DFT results

Task: estimate the DD-RSH-CAM result for Zn at an interstitial site in rhombohedral LaAlO<sub>3</sub> in R-3c (remark: this charge state isn't settled).
Answer: distance from the Zn atom to its nearest neighbour, O (charge -2) 2.15 Å